DFT results

crystal, system, method, remark, result
the reaction AlH2(N(CH3)2)* → AlH2* + N(CH3)2* on Al/Ir-terminated IrAl(110), -, harmonic transition-state theory on optB88-vdW//rev-vdW-DF2, the same calculation in rev-vdW-DF2 missed its lab check on barriers; a bond is so stretched that an adsorbate may be little more than its pieces, log10 of the rate constant of the forward reaction in s⁻¹ at 200 °C 1.7; log10 of the rate constant of the forward reaction in s⁻¹ at 300 °C 3.3; log10 of the rate constant of the forward reaction in s⁻¹ at 400 °C 4.5; log10 of the backward rate constant in site⁻¹ s⁻¹ at 300 °C and unit coverages 10.2
"aqueous Si(OSiH₃)(OH)₂-OSiH₃ + HF reaction (Si–O cleavage, SiO₂ cluster model)", "no further explicit waters, etchant at 1 mol/L, associative path", DLPNO-CCSD(T)/CBS//B3LYP-D4 plus ωB97M-V/SMD solvation, this method missed its lab check; the change with temperature is unreliable, log10 of the per-bond transition state theory rate in s⁻¹ at 80 °C in 1 M etchant -4.6
"C vacancy close to the SiO₂/4H-SiC interface, SiO₂ covering both polar faces of the 4H-SiC", "in 4H-SiC at a depth of 3.8 Å from its Si-face (0001) interface with SiO₂ (no. 1), 4 Si in the site's first shell", HSE06 hybrid DFT, one site in one model; this method missed its lab check, "optical charge-transition level from charge +1 to 0, relative to the 4H-SiC VBM 2.32 eV; energy gained by relaxing the defect in charge state 0 from the geometry of charge state +1 0.72 eV; optical charge-transition level from charge 0 to +1, relative to the 4H-SiC VBM 0.83 eV; energy gained by relaxing the defect in charge state +1 from the geometry of charge state 0 0.76 eV; mass-weighted displacement ΔQ between charge states +1 and 0 3.1 amu^½ Å"
subsurface interstitial O under the ferromagnetic Co(0001) surface, "2.1 O nm⁻², minimum-energy subsurface site no deeper than 2.15 Å", r²SCAN+rVV10 on rescaled rev-vdW-DF2 geometries, the same calculation in rev-vdW-DF2 missed its lab check on pure metals, O absorption energy relative to H₂O(g) − H₂(g) (negative if exothermic) 2.20 eV; relative energy (on-surface oxygen taken as zero) 2.58 eV
H₂PO₄⁻-mediated hydrolysis of the Si–O linkage in the SiO₂ model compound Si(OH)₃-OSi(OH)₃ under aqueous conditions, "3 additional explicit water molecules, 1 M etchant, associative mechanism", PBE0-D3(BJ)/SMD//B3LYP-D4, this method missed its lab check; the change with temperature is unreliable, log10 of the per-bond transition state theory rate in s⁻¹ at 80 °C in 1 M etchant 2.2; log10 of the per-bond transition state theory rate in s⁻¹ at 160 °C in 1 M etchant 3.6
the gas-phase dissociative ionization e⁻ + Mo(CO)4(NH3) → Mo(CO)4 + NH3⁺ + 2 e⁻, -, ωB97M-V//ωB97X-D3(BJ), not checked against measurements, "E_th (thermochemical, 0 K) 11.34 eV"
reaction RhCp(CO)2(g) + AlI3(g) + 1/2 H2(g) → RhAl(s) + CpH(g) + 2 CO(g) + 3/2 I2(g), -, optB88-vdW//rev-vdW-DF2, "this method missed its lab check, putting depositions too far uphill", "reaction energy from total electronic energies 2.00 eV; ΔG_rxn (200 °C, each gas at 1 bar) 0.72 eV; ΔG_rxn (300 °C, each gas at 1 bar) 0.47 eV; ΔG_rxn (400 °C, each gas at 1 bar) 0.22 eV"
H₂O* on Al/Ni-terminated NiAl(110) precovered with 10.7 O*/nm², A = 0.94 nm², RPBE//rev-vdW-DF2, the same calculation in rev-vdW-DF2 missed its lab check on clean surfaces; the surface itself rearranges, adsorption energy (negative values indicate binding) -0.82 eV; adsorption energy penalty vs. the clean surface (positive = weaker binding) -0.63 eV
non-crystalline HfO₂ with 6.7 surface OH groups per square nanometer, "reaction [C2H3O2]* + HfCp2Me2 → Me* + [C2H3O2]Hf(C5H5)2Me* (HfCp2Me2 = bis(cyclopentadienyl)dimethylhafnium) at a full inhibitor layer of acetic acid (bound by AcOH + OH* → C2H3O2* + H2O; 6.7 per nm²), less one molecule per cell,, supercell area of 1.19 nm²", HSE06-D3(BJ)//r²SCAN+rVV10, not checked against measurements; an unconfirmed saddle; one patch of a glass that a learned potential made, E_TS relative to the separated reactants 0.82 eV; activation energy from the adsorbed state 1.59 eV
clean Si(111)-2×2 with adatoms, "band of the Si-C stretch of CH3 bonded to Si (mixed with the wag of SiH2 bonded to C and Si; one mode per cell) at the reacting site after the step SiH3CH3(g) → SiH2CH3* + H* (at an adatom and the nearest rest atom (bare Si and bare Si)), simulation cell of 1.5 nm²", r²SCAN+rVV10, "not checked against measurements; this method's intensities are noisy on Si and Ge, and weak ones by twofold or more; the product may have lower forms", infrared band strength per cell for out-of-plane polarisation 11 km/mol
fluorine-terminated (0001) surface of α-quartz SiO₂ (9.7 F atoms per nm²), "etch step (*O)SiF3 + CF2(g) → SiF3-CF2-*O (CF2 inserting into the Si-O back bond; once the site has reacted with 1 HF), in-plane cell area of 1.44 nm²", HSE06-D3(BJ)//r²SCAN+rVV10, one edge is a state of the slab's back, "theoretical thin-slab bandgap (before the etch step, surface states included) 7.74 eV; E_HOMO − E_vac of the slab before reaction -10.19 eV; pre-reaction lowest unoccupied energy level of the slab with respect to vacuum -2.46 eV; theoretical energy gap E_g of the thin slab with its surface states at the transition state 6.97 eV; theoretical E_gap (thin slab, incl. surface states, products adsorbed) 7.35 eV"
Br-loss channel forming CF₂I⁻ in DEA to gaseous CF₂BrI, -, r²SCAN-D4//ωB97X-D3(BJ), not checked against measurements, "E_th (thermochemical, 0 K) 0.28 eV"